Calculated properties

Compound  Symmetry  Case  Functional  Remark  Result
Ba4PI4Br  C2/m  -0.8% biaxial strain in the (100) plane  PBEsol  -  softest optical mode frequency at q = 0 (negative if unstable) 15.87 cm⁻¹; mean clamped-ion dielectric constant 4.351; zero-frequency electronic refractive index (directional average) 2.086
Ga3SbN3As  P3m1  on the lattice of Ga3AlN3As  PBEsol  doubtful: this method may have relaxed the cell to another structure than the given one  softest optical mode frequency at q = 0 (negative if unstable) -33.35 cm⁻¹
Cd3Zn2Se3STe  Cm  -  CHGNet 0.3.0+D3(BJ) (machine-learned potential)  -  softest optical mode frequency at q = 0 (negative if unstable) 23.66 cm⁻¹
Lu3NbO7  Cmcm  -  PBEsol  -  softest optical mode frequency at q = 0 (negative if unstable) -94.29 cm⁻¹; mean clamped-ion dielectric constant 5.173; zero-frequency electronic refractive index (directional average) 2.275
InGaPSb  R3m  +3.6% uniaxial strain along [0001], other dimensions held  PBEsol  -  softest optical mode frequency at q = 0 (negative if unstable) 34.20 cm⁻¹
TiRhCu  C2/c  +4.5% biaxial strain in the (010) plane, other dimensions held  MACE-MPA-0 (machine-learned potential)  -  softest optical mode frequency at q = 0 (negative if unstable) 45.69 cm⁻¹
WPdNi4  F-43m  -  EAM (force field)  -  softest optical mode frequency at q = 0 (negative if unstable) 71.18 cm⁻¹
CdZn2HgSeTe3  Cm  -  r²SCAN  -  softest optical mode frequency at q = 0 (negative if unstable) 22.97 cm⁻¹
Zn3Ir  I4/mmm  -  PET-OMAD-S (machine-learned potential)  -  softest optical mode frequency at q = 0 (negative if unstable) 102.0 cm⁻¹
CaZrCu2  P4/mmm  -  SevenNet-l3i5 (machine-learned potential)  -  softest optical mode frequency at q = 0 (negative if unstable) 109.4 cm⁻¹
KLi2AsBr6  R-3  -  PET-OMat-S (machine-learned potential)  -  softest optical mode frequency at q = 0 (negative if unstable) 51.25 cm⁻¹
NiAu4Ag  P4/mmm  -  BEEF-vdW  -  softest optical mode frequency at q = 0 (negative if unstable) 47.48 cm⁻¹
LiVCoAl  F-43m  -2.4% biaxial strain in the (001) plane  r²SCAN  -  softest optical mode frequency at q = 0 (negative if unstable) 239.9 cm⁻¹
LaLuV2O8  I-4m2  -0.5% biaxial strain in the (001) plane  r²SCAN  -  softest optical mode frequency at q = 0 (negative if unstable) 67.04 cm⁻¹; mean clamped-ion dielectric constant 4.059; zero-frequency electronic refractive index (directional average) 2.015; signed birefringence (nε − nω) 0.187
2H-MoTe2  P63/mmc  -  r²SCAN+rVV10  -  softest optical mode frequency at q = 0 (negative if unstable) 23.74 cm⁻¹
Y2Fe2CSi2  C2/m  at 4.5 GPa  PBEsol  -  softest optical mode frequency at q = 0 (negative if unstable) 155.0 cm⁻¹
PdNi2Ge4  R-3m  +3% biaxial strain in the (0001) plane  PBEsol  -  softest optical mode frequency at q = 0 (negative if unstable) 63.65 cm⁻¹
Sn3SiGe4  Amm2  +1% biaxial strain in the (100) plane, other dimensions held  MACE-MPA-0 (machine-learned potential)  -  softest optical mode frequency at q = 0 (negative if unstable) 43.88 cm⁻¹
Sr4As2HBr  R-3m  -  optB88-vdW  -  softest optical mode frequency at q = 0 (negative if unstable) 37.01 cm⁻¹
Al4N2PAs  Pm  -  HSE06  -  softest optical mode frequency at q = 0 (negative if unstable) 89.31 cm⁻¹
TaMo4  I4/m  +3.6% biaxial strain in the (001) plane, other dimensions held  EAM (force field)  -  softest optical mode frequency at q = 0 (negative if unstable) 124.8 cm⁻¹
cubic AlN  F-43m  +1.2% shear strain between [001] and [110]  PBEsol  -  softest optical mode frequency at q = 0 (negative if unstable) 644.7 cm⁻¹
ThCdNAs  R-3m  -  SevenNet-0+D3(BJ) (machine-learned potential)  -  softest optical mode frequency at q = 0 (negative if unstable) 56.40 cm⁻¹
SiGe  R-3m  +3% biaxial strain in the (11-20) plane, other dimensions held  PBEsol  -  softest optical mode frequency at q = 0 (negative if unstable) 56.51 cm⁻¹
Ge3Ga3Sb3SeS2  P31m  -1% uniaxial strain along [11-20]  MACE-MPA-0+D3(BJ) (machine-learned potential)  -  softest optical mode frequency at q = 0 (negative if unstable) 31.71 cm⁻¹
In2GaP3  P3m1  -  PBEsol  -  softest optical mode frequency at q = 0 (negative if unstable) 36.72 cm⁻¹
CdI2-type GeI2  -  -0.75% biaxial strain in the (0001) plane  rVV10  -  softest optical mode frequency at q = 0 (negative if unstable) 65.50 cm⁻¹
CaCdHf2O6  Imm2  -  MACE-MPA-0 (machine-learned potential)  -  softest optical mode frequency at q = 0 (negative if unstable) 60.17 cm⁻¹
KAg2Cu3P2  R-3m  -  PBEsol  -  softest optical mode frequency at q = 0 (negative if unstable) 54.93 cm⁻¹
AcSCl  F-43m  +1% biaxial strain in the (111) plane  HSE06  -  softest optical mode frequency at q = 0 (negative if unstable) 145.7 cm⁻¹
ZrCl4  I-42m  at 2 GPa  LDA  -  softest optical mode frequency at q = 0 (negative if unstable) 82.29 cm⁻¹
Mg2AuAlTe4  I-42m  -  PET-OMAD-S (machine-learned potential)  -  softest optical mode frequency at q = 0 (negative if unstable) 23.03 cm⁻¹